DFT results

ruthenium sesquisilicide (Ru2Si3) [I4/mmm, No. 139], lattice parameters set to Ru2Al3 values
functional: HSE06
computed band gap: 0.00 eV
expt.: unstrained Ru2Si3 (orthorhombic, Pbcn): band gap = 1.04 eV (single crystal)